Relaxed structures from a DFT study of SiMe3Cl adsorbed on bare Re(0001)

They can include metastable forms and reference structures, such as a clean host or a free molecule. Learned potentials proposed many of the starting structures, and made any amorphous part.

A slab (C3ClH9Re64Si), relaxed in r2SCAN+rVV10 with the first 32 atoms held:
78
Lattice="11.0061 0 0 -5.503 9.5315 0 0 0 28" pbc="T T F"
Re 0 1.589 5
Re 2.752 1.589 5
Re 5.503 1.589 5
Re 8.255 1.589 5
Re -1.376 3.971 5
Re 1.376 3.971 5
Re 4.127 3.971 5
Re 6.879 3.971 5
Re -2.752 6.354 5
Re 0 6.354 5
Re 2.752 6.354 5
Re 5.503 6.354 5
Re -4.127 8.737 5
Re -1.376 8.737 5
Re 1.376 8.737 5
Re 4.127 8.737 5
Re 1.376 0.794 7.226
Re 4.127 0.794 7.226
Re 6.879 0.794 7.226
Re 9.63 0.794 7.226
Re 0 3.177 7.226
Re 2.752 3.177 7.226
Re 5.503 3.177 7.226
Re 8.255 3.177 7.226
Re -1.376 5.56 7.226
Re 1.376 5.56 7.226
Re 4.127 5.56 7.226
Re 6.879 5.56 7.226
Re -2.752 7.943 7.226
Re 0 7.943 7.226
Re 2.752 7.943 7.226
Re 5.503 7.943 7.226
Re 0.004 1.585 9.527
Re 2.739 1.585 9.528
Re 5.501 1.589 9.514
Re 8.252 1.589 9.512
Re -1.376 3.975 9.512
Re 1.374 3.977 9.513
Re 4.123 3.975 9.515
Re 6.876 3.974 9.519
Re -2.752 6.356 9.515
Re -0.002 6.356 9.52
Re 2.749 6.356 9.517
Re 5.499 6.355 9.513
Re -4.131 8.747 9.53
Re -1.376 8.737 9.517
Re 1.373 8.738 9.517
Re 4.124 8.737 9.518
Re 4.145 0.797 11.594
Re 6.878 0.794 11.606
Re 9.615 0.797 11.598
Re -0.006 3.192 11.592
Re 2.765 3.19 11.593
Re 5.506 3.178 11.61
Re 8.251 3.179 11.603
Re -1.376 5.559 11.611
Re 1.378 5.56 11.608
Re 4.127 5.559 11.611
Re 6.879 5.557 11.605
Re -2.742 7.93 11.596
Re 0.004 7.941 11.606
Re 2.748 7.938 11.603
Re 5.5 7.927 11.599
Re 1.377 0.796 11.666
H 9.164 0.683 14.192
H 5.174 7.597 14.204
Cl 1.652 0.964 14.305
C 9.557 0.955 15.182
H 9.655 2.041 15.217
H 6.599 7.358 15.229
C 5.606 7.81 15.191
Si 0.148 0.095 15.547
H 8.796 0.651 15.908
H 4.968 7.305 15.923
C 0.777 0.466 17.255
H 1.754 0.011 17.422
H 0.867 1.541 17.417
H 0.086 0.067 18.001

A slab (C3ClH9Re64Si), relaxed in r2SCAN+rVV10 with the first 32 atoms held:
78
Lattice="11.0061 0 0 -5.503 9.5315 0 0 0 28" pbc="T T F"
Re 0 1.589 5
Re 2.752 1.589 5
Re 5.503 1.589 5
Re 8.255 1.589 5
Re -1.376 3.971 5
Re 1.376 3.971 5
Re 4.127 3.971 5
Re 6.879 3.971 5
Re -2.752 6.354 5
Re 0 6.354 5
Re 2.752 6.354 5
Re 5.503 6.354 5
Re -4.127 8.737 5
Re -1.376 8.737 5
Re 1.376 8.737 5
Re 4.127 8.737 5
Re 1.376 0.794 7.226
Re 4.127 0.794 7.226
Re 6.879 0.794 7.226
Re 9.63 0.794 7.226
Re 0 3.177 7.226
Re 2.752 3.177 7.226
Re 5.503 3.177 7.226
Re 8.255 3.177 7.226
Re -1.376 5.56 7.226
Re 1.376 5.56 7.226
Re 4.127 5.56 7.226
Re 6.879 5.56 7.226
Re -2.752 7.943 7.226
Re 0 7.943 7.226
Re 2.752 7.943 7.226
Re 5.503 7.943 7.226
Re 0 1.589 9.518
Re 2.749 1.587 9.525
Re 5.498 1.589 9.519
Re 8.252 1.589 9.515
Re -1.378 3.974 9.517
Re 1.374 3.974 9.515
Re 4.125 3.975 9.515
Re 6.875 3.974 9.518
Re -2.755 6.356 9.516
Re -0.002 6.356 9.517
Re 2.749 6.355 9.519
Re 5.499 6.356 9.516
Re -4.13 8.741 9.521
Re -1.379 8.74 9.522
Re 1.374 8.738 9.517
Re 4.124 8.737 9.515
Re 1.367 0.796 11.62
Re 4.137 0.795 11.617
Re 6.886 0.795 11.602
Re 9.623 0.795 11.599
Re -0.005 3.183 11.6
Re 2.754 3.187 11.598
Re 5.509 3.182 11.602
Re 8.255 3.178 11.608
Re -1.375 5.559 11.608
Re 1.377 5.559 11.608
Re 4.128 5.559 11.61
Re 6.879 5.559 11.609
Re -2.75 7.93 11.599
Re 0.006 7.935 11.6
Re 2.753 7.942 11.606
Re 5.5 7.934 11.599
H 1.158 0.351 13.896
H 4.447 0.402 13.955
H -2.701 7.506 14.572
H 1.309 1.928 14.739
H 4.272 1.942 14.846
C 1.252 0.848 14.885
C 4.314 0.857 14.957
H 0.328 0.613 15.418
H 5.214 0.598 15.52
C -2.731 7.828 15.622
Si 2.768 0.15 15.715
H -3.629 7.401 16.072
H -1.86 7.402 16.123
Cl 2.719 0.729 17.704

A slab (C3ClH9Re64Si), relaxed in r2SCAN+rVV10 with the first 32 atoms held:
78
Lattice="11.0061 0 0 -5.503 9.5315 0 0 0 28" pbc="T T F"
Re 0 1.589 5
Re 2.752 1.589 5
Re 5.503 1.589 5
Re 8.255 1.589 5
Re -1.376 3.971 5
Re 1.376 3.971 5
Re 4.127 3.971 5
Re 6.879 3.971 5
Re -2.752 6.354 5
Re 0 6.354 5
Re 2.752 6.354 5
Re 5.503 6.354 5
Re -4.127 8.737 5
Re -1.376 8.737 5
Re 1.376 8.737 5
Re 4.127 8.737 5
Re 1.376 0.794 7.226
Re 4.127 0.794 7.226
Re 6.879 0.794 7.226
Re 9.63 0.794 7.226
Re 0 3.177 7.226
Re 2.752 3.177 7.226
Re 5.503 3.177 7.226
Re 8.255 3.177 7.226
Re -1.376 5.56 7.226
Re 1.376 5.56 7.226
Re 4.127 5.56 7.226
Re 6.879 5.56 7.226
Re -2.752 7.943 7.226
Re 0 7.943 7.226
Re 2.752 7.943 7.226
Re 5.503 7.943 7.226
Re 0 1.593 9.512
Re 2.749 1.593 9.509
Re 8.254 1.6 9.526
Re -1.381 3.966 9.524
Re 1.375 3.974 9.513
Re 4.133 3.969 9.537
Re -2.756 6.346 9.512
Re 5.511 6.35 9.526
Re 0.005 6.351 9.512
Re 2.753 6.35 9.511
Re -4.131 8.745 9.504
Re -1.376 8.74 9.5
Re 1.377 8.741 9.516
Re 4.128 8.74 9.508
Re 5.504 1.588 9.563
Re 6.868 3.975 9.588
Re 1.381 0.795 11.592
Re 4.088 0.762 11.62
Re 6.924 0.753 11.635
Re 9.628 0.792 11.591
Re 0.005 3.169 11.597
Re 2.733 3.192 11.596
Re -1.361 5.564 11.589
Re 1.39 5.556 11.614
Re 4.119 5.562 11.597
Re 0.006 7.907 11.592
Re 2.75 7.939 11.596
Re -2.724 7.955 11.556
Re 5.483 7.972 11.577
Re 5.468 3.19 11.721
Re 8.287 3.178 11.654
Re 6.884 5.623 11.683
H -3.854 6.915 13.455
Cl 5.452 1.356 13.557
H 8.802 2.986 13.933
Si 6.564 4.293 13.898
C 7.176 6.098 14.221
C 7.959 3.225 14.613
H -2.811 6.078 14.605
H 4.426 5.077 14.854
H 7.592 2.27 14.988
H 6.48 6.477 14.975
H 4.517 3.331 15.079
C 5.099 4.249 15.095
H 8.422 3.776 15.438
H 5.482 4.405 16.11

A slab (C3ClH9Re64Si), relaxed in r2SCAN+rVV10 with the first 32 atoms held:
78
Lattice="11.0061 0 0 -5.503 9.5315 0 0 0 28" pbc="T T F"
Re 0 1.589 5
Re 2.752 1.589 5
Re 5.503 1.589 5
Re 8.255 1.589 5
Re -1.376 3.971 5
Re 1.376 3.971 5
Re 4.127 3.971 5
Re 6.879 3.971 5
Re -2.752 6.354 5
Re 0 6.354 5
Re 2.752 6.354 5
Re 5.503 6.354 5
Re -4.127 8.737 5
Re -1.376 8.737 5
Re 1.376 8.737 5
Re 4.127 8.737 5
Re 1.376 0.794 7.226
Re 4.127 0.794 7.226
Re 6.879 0.794 7.226
Re 9.63 0.794 7.226
Re 0 3.177 7.226
Re 2.752 3.177 7.226
Re 5.503 3.177 7.226
Re 8.255 3.177 7.226
Re -1.376 5.56 7.226
Re 1.376 5.56 7.226
Re 4.127 5.56 7.226
Re 6.879 5.56 7.226
Re -2.752 7.943 7.226
Re 0 7.943 7.226
Re 2.752 7.943 7.226
Re 5.503 7.943 7.226
Re 2.751 1.588 9.52
Re 5.498 1.59 9.508
Re 8.261 1.585 9.527
Re -1.369 3.968 9.527
Re 1.363 3.965 9.517
Re 4.125 3.976 9.516
Re 6.877 3.973 9.505
Re -2.755 6.358 9.508
Re -0.001 6.362 9.51
Re 2.752 6.354 9.506
Re 5.498 6.354 9.516
Re -4.127 8.738 9.52
Re 1.368 8.733 9.51
Re 4.127 8.752 9.517
Re -0.007 1.593 9.588
Re -1.376 8.737 9.56
Re 1.4 0.781 11.637
Re 4.129 0.843 11.633
Re 6.878 0.815 11.572
Re 2.768 3.182 11.586
Re 5.501 3.177 11.598
Re 8.22 3.196 11.594
Re -1.394 5.55 11.572
Re 1.393 5.576 11.576
Re 4.131 5.558 11.62
Re 6.878 5.562 11.598
Re -2.794 7.917 11.633
Re 0.052 7.913 11.642
Re 2.746 7.919 11.576
Re 5.507 7.926 11.585
Re 9.584 0.753 11.696
Re 0.011 3.237 11.695
Cl -1.366 8.732 13.544
H 8.675 0.306 13.644
Si 0.003 1.588 13.744
H -0.056 4.25 13.65
C 9.428 0.714 14.36
C -0.042 3.392 14.364
H 2.351 1.26 14.645
H -4.04 9.253 14.645
C 1.375 0.798 14.788
H 8.858 1.422 14.965
H -0.943 3.533 14.965
H 0.856 3.56 14.963
H 4.225 9.38 14.954
H 1.061 0.979 15.824

A slab (C3ClH9Re64Si), relaxed in rev-vdW-DF2 with the first 32 atoms held:
78
Lattice="11.06 0 0 -5.53 9.5782 0 0 0 28.1372" pbc="T T F"
Re 0 1.597 5.024
Re 2.765 1.597 5.024
Re 5.53 1.597 5.024
Re 8.295 1.597 5.024
Re -1.383 3.99 5.024
Re 1.383 3.99 5.024
Re 4.147 3.99 5.024
Re 6.913 3.99 5.024
Re -2.766 6.385 5.024
Re 0 6.385 5.024
Re 2.766 6.385 5.024
Re 5.53 6.385 5.024
Re -4.147 8.78 5.024
Re -1.383 8.78 5.024
Re 1.383 8.78 5.024
Re 4.147 8.78 5.024
Re 1.383 0.798 7.261
Re 4.147 0.798 7.261
Re 6.913 0.798 7.261
Re 9.677 0.798 7.261
Re 0 3.193 7.261
Re 2.765 3.193 7.261
Re 5.53 3.193 7.261
Re 8.295 3.193 7.261
Re -1.383 5.587 7.261
Re 1.383 5.587 7.261
Re 4.147 5.587 7.261
Re 6.913 5.587 7.261
Re -2.766 7.982 7.261
Re 0 7.982 7.261
Re 2.765 7.982 7.261
Re 5.53 7.982 7.261
Re 0.006 1.592 9.569
Re 2.754 1.592 9.572
Re 5.529 1.596 9.558
Re 8.293 1.596 9.556
Re -1.382 3.994 9.557
Re 1.382 3.995 9.557
Re 4.145 3.994 9.559
Re 6.911 3.993 9.562
Re -2.764 6.387 9.559
Re -0.001 6.386 9.563
Re 2.763 6.387 9.561
Re 5.527 6.385 9.557
Re -4.15 8.79 9.571
Re -1.382 8.78 9.561
Re 1.381 8.781 9.561
Re 4.145 8.78 9.561
Re -0.005 3.206 11.649
Re 2.78 3.205 11.65
Re 1.382 0.797 11.718
Re 4.167 0.8 11.651
Re 6.914 0.797 11.663
Re 9.664 0.799 11.652
Re 5.535 3.193 11.665
Re 8.294 3.193 11.659
Re -1.381 5.586 11.666
Re 1.387 5.587 11.663
Re 4.149 5.587 11.667
Re 6.914 5.584 11.661
Re -2.755 7.968 11.652
Re 0.005 7.98 11.662
Re 2.765 7.977 11.661
Re 5.528 7.966 11.653
H 9.248 0.728 14.329
H 5.279 7.641 14.335
Cl 1.665 0.978 14.371
C 9.632 0.968 15.338
C 5.678 7.861 15.342
H 9.721 2.062 15.413
H 6.678 7.409 15.415
Si 0.188 0.113 15.679
H 8.868 0.629 16.058
H 5.013 7.361 16.066
C 0.865 0.513 17.373
H 1.857 0.063 17.521
H 0.953 1.599 17.519
H 0.191 0.117 18.148

A slab (C3ClH9Re64Si), relaxed in vdW-DF2 with the first 32 atoms held:
78
Lattice="11.3362 0 0 -5.6681 9.8175 0 0 0 28.84" pbc="T T F"
Re 0 1.637 5.15
Re 2.835 1.637 5.15
Re 5.668 1.637 5.15
Re 8.503 1.637 5.15
Re -1.417 4.09 5.15
Re 1.417 4.09 5.15
Re 4.251 4.09 5.15
Re 7.085 4.09 5.15
Re -2.835 6.545 5.15
Re 0 6.545 5.15
Re 2.835 6.545 5.15
Re 5.668 6.545 5.15
Re -4.251 8.999 5.15
Re -1.417 8.999 5.15
Re 1.417 8.999 5.15
Re 4.251 8.999 5.15
Re 1.417 0.818 7.443
Re 4.251 0.818 7.443
Re 7.085 0.818 7.443
Re 9.919 0.818 7.443
Re 0 3.272 7.443
Re 2.835 3.272 7.443
Re 5.668 3.272 7.443
Re 8.503 3.272 7.443
Re -1.417 5.727 7.443
Re 1.417 5.727 7.443
Re 4.251 5.727 7.443
Re 7.085 5.727 7.443
Re -2.835 8.181 7.443
Re 0 8.181 7.443
Re 2.835 8.181 7.443
Re 5.668 8.181 7.443
Re 0.005 1.634 9.811
Re 2.827 1.634 9.813
Re 5.666 1.637 9.804
Re 8.5 1.637 9.802
Re -1.417 4.092 9.803
Re 1.416 4.093 9.802
Re 4.249 4.093 9.804
Re 7.083 4.092 9.806
Re -2.835 6.547 9.804
Re -0.001 6.546 9.806
Re 2.832 6.546 9.806
Re 5.666 6.545 9.803
Re -4.253 9.007 9.813
Re -1.417 8.999 9.805
Re 1.415 9 9.805
Re 4.248 8.999 9.803
Re 4.266 0.818 11.946
Re 9.909 0.818 11.945
Re -0.004 3.281 11.945
Re 2.845 3.281 11.946
Re -2.826 8.17 11.948
Re 5.666 8.169 11.947
Re 1.417 0.817 11.987
Re 7.088 0.816 11.955
Re 5.672 3.273 11.957
Re 8.502 3.272 11.953
Re -1.415 5.726 11.957
Re 1.421 5.726 11.955
Re 4.253 5.726 11.958
Re 7.087 5.724 11.955
Re 0.004 8.179 11.955
Re 2.835 8.178 11.954
H 9.569 0.787 14.961
H 5.471 7.906 14.983
Cl 1.691 0.989 15.078
C 9.9 0.992 15.984
C 5.802 8.104 16.007
H 9.983 2.075 16.1
H 6.782 7.64 16.14
Si 0.189 0.13 16.366
H 9.117 0.633 16.661
H 5.095 7.611 16.683
C 0.785 0.492 18.114
H 1.76 0.037 18.302
H 0.872 1.567 18.287
H 0.075 0.088 18.842

A slab (C3ClH9Re64Si), relaxed in rev-vdW-DF2 with the first 32 atoms held:
78
Lattice="11.06 0 0 -5.53 9.5782 0 0 0 28.1372" pbc="T T F"
Re 0 1.597 5.024
Re 2.765 1.597 5.024
Re 5.53 1.597 5.024
Re 8.295 1.597 5.024
Re -1.383 3.99 5.024
Re 1.383 3.99 5.024
Re 4.147 3.99 5.024
Re 6.913 3.99 5.024
Re -2.766 6.385 5.024
Re 0 6.385 5.024
Re 2.766 6.385 5.024
Re 5.53 6.385 5.024
Re -4.147 8.78 5.024
Re -1.383 8.78 5.024
Re 1.383 8.78 5.024
Re 4.147 8.78 5.024
Re 1.383 0.798 7.261
Re 4.147 0.798 7.261
Re 6.913 0.798 7.261
Re 9.677 0.798 7.261
Re 0 3.193 7.261
Re 2.765 3.193 7.261
Re 5.53 3.193 7.261
Re 8.295 3.193 7.261
Re -1.383 5.587 7.261
Re 1.383 5.587 7.261
Re 4.147 5.587 7.261
Re 6.913 5.587 7.261
Re -2.766 7.982 7.261
Re 0 7.982 7.261
Re 2.765 7.982 7.261
Re 5.53 7.982 7.261
Re 6.911 3.992 9.55
Re -0.007 1.6 9.627
Re 2.766 1.596 9.563
Re 5.526 1.597 9.552
Re 8.302 1.593 9.568
Re -1.376 3.987 9.568
Re 1.371 3.984 9.561
Re 4.146 3.994 9.56
Re -2.768 6.388 9.552
Re 0.001 6.392 9.553
Re 2.767 6.385 9.551
Re 5.526 6.385 9.56
Re -4.147 8.78 9.563
Re -1.382 8.78 9.601
Re 1.378 8.776 9.553
Re 4.148 8.793 9.561
Re 6.915 0.818 11.629
Re 2.782 3.196 11.645
Re -1.398 5.575 11.629
Re 1.401 5.602 11.634
Re 2.762 7.959 11.633
Re 5.536 7.965 11.645
Re 1.404 0.786 11.689
Re 4.149 0.848 11.687
Re 9.637 0.759 11.743
Re 0.013 3.248 11.743
Re 5.531 3.192 11.655
Re 8.262 3.211 11.651
Re 4.152 5.585 11.673
Re 6.914 5.587 11.655
Re -2.807 7.956 11.687
Re 0.054 7.951 11.692
Cl -1.37 8.773 13.603
H 8.719 0.32 13.722
H -0.067 4.264 13.724
Si 0.011 1.591 13.825
C 9.476 0.724 14.445
C -0.041 3.406 14.447
H 2.358 1.273 14.751
H -4.065 9.3 14.751
C 1.376 0.806 14.895
H 0.864 3.583 15.047
H 4.246 9.427 15.042
H 8.908 1.44 15.058
H -0.948 3.538 15.056
H 1.053 0.992 15.936

A slab (C3ClH9Re64Si), relaxed in vdW-DF2 with the first 32 atoms held:
78
Lattice="11.3362 0 0 -5.6681 9.8175 0 0 0 28.84" pbc="T T F"
Re 0 1.637 5.15
Re 2.835 1.637 5.15
Re 5.668 1.637 5.15
Re 8.503 1.637 5.15
Re -1.417 4.09 5.15
Re 1.417 4.09 5.15
Re 4.251 4.09 5.15
Re 7.085 4.09 5.15
Re -2.835 6.545 5.15
Re 0 6.545 5.15
Re 2.835 6.545 5.15
Re 5.668 6.545 5.15
Re -4.251 8.999 5.15
Re -1.417 8.999 5.15
Re 1.417 8.999 5.15
Re 4.251 8.999 5.15
Re 1.417 0.818 7.443
Re 4.251 0.818 7.443
Re 7.085 0.818 7.443
Re 9.919 0.818 7.443
Re 0 3.272 7.443
Re 2.835 3.272 7.443
Re 5.668 3.272 7.443
Re 8.503 3.272 7.443
Re -1.417 5.727 7.443
Re 1.417 5.727 7.443
Re 4.251 5.727 7.443
Re 7.085 5.727 7.443
Re -2.835 8.181 7.443
Re 0 8.181 7.443
Re 2.835 8.181 7.443
Re 5.668 8.181 7.443
Re -0.019 1.626 9.837
Re 2.84 1.633 9.801
Re 5.658 1.635 9.796
Re 8.506 1.636 9.82
Re -1.415 4.093 9.803
Re 1.416 4.09 9.792
Re 4.25 4.093 9.808
Re 7.086 4.093 9.794
Re -2.836 6.549 9.807
Re 2.836 6.537 9.794
Re 5.666 6.54 9.797
Re 0.003 6.551 9.809
Re -4.244 8.998 9.806
Re 1.413 8.996 9.802
Re 4.254 9.002 9.798
Re -1.414 9 9.86
Re 1.39 0.831 11.939
Re 7.129 0.839 11.934
Re 2.837 3.269 11.946
Re 5.667 3.267 11.946
Re -1.415 5.694 11.94
Re 1.424 5.73 11.942
Re 7.082 5.724 11.945
Re 2.851 8.186 11.927
Re 5.67 8.175 11.938
Re 4.256 0.88 11.989
Re 0.012 3.284 11.952
Re 8.483 3.288 11.958
Re 4.251 5.727 11.961
Re -2.884 8.144 11.982
Re 0.063 8.148 11.987
Re 9.916 0.81 12.091
Cl -1.427 9.016 14.014
Si 10.312 1.161 14.706
H 1.478 0.798 15.004
H -0.189 3.549 15.016
H -1.948 3.479 15.169
H -5.068 9.092 15.197
H 7.886 0.734 15.302
H 3.129 9.034 15.306
C 0.563 0.347 15.405
C -1.02 2.946 15.397
C 8.843 0.277 15.567
H 0.585 0.482 16.494
H -0.917 2.9 16.489
H 8.972 0.357 16.654
